At the r²SCAN level, a neutral Mo vacancy (site 1 of 2) in HfNbMo2N4 [P3m1] (32-atom cell) shows a density of states within about 0.4 eV of the Fermi energy of 0.405 states/eV per atom. At the MACE-MPA-0 (machine-learned potential) level, a neutral Re-on-Se antisite (next to 3 Mo) in Mo3ReS4Se4 [Imm2] (24-atom cell, from the pure elements) (remark: doubtful: it includes the strain energy of another functional's geometry) shows an E_form of 4.62 eV. At the PBEsol level, v_V× (site 4 of 7) in Pd3V13 [Amm2, No. 38] (supercell size: 32 atoms, chemical potential limit: V-rich) shows an E_form of 2.90 eV. At the HSE06 level, AlNi2V(110) [P4/mmm, No. 123] (d_slab = 3.7 Å) shows a calculated bandgap of 0.00 eV. When bulk AlNi2V (Heusler, Fm-3m) is measured, the band gap is 0 eV (a metal, no gap).